DFT results

Formula & System & Method & Remark & Initial-state W 4f binding-energy shift caused by the defect (one atom 2.0 Å from the defect's centre, the 3rd highest in value of 3 sorts there) [eV] & Initial-state W 4f binding-energy shift caused by the defect (one atom 2.0 Å from the defect's centre, the 2nd highest in value of 3 sorts there) [eV] & Initial-state W 4f binding-energy shift caused by the defect (one atom 2.0 Å from the defect's centre, the highest in value of 3 sorts there) [eV] & Initial-state W 4f binding-energy shift caused by the defect (one atom 2.2 Å from the defect's centre) [eV] & Initial-state W 4f binding-energy shift caused by the defect (one atom 2.3 Å from the defect's centre) [eV] & Initial-state W 4f binding-energy shift caused by the defect (one atom 2.7 Å from the defect's centre) [eV] \\
\hline
monoclinic-phase HfO$_{2}$(010) capacitor with W(110) electrodes and 5.6 excess O atoms per nm² & interstitial O (3.5 Å into the electrode from the electrode's outer plane; nearest its centre are O at 0.0 Å, W at 2.0 Å and W at 2.0 Å) in a stack & PBEsol on r2SCAN geometries & atoms' shifts narrowly missed their lab check; one small model of the interface & -0.01 & 0.08 & 0.25 & 0.35 & 0.29 & 0.04 \\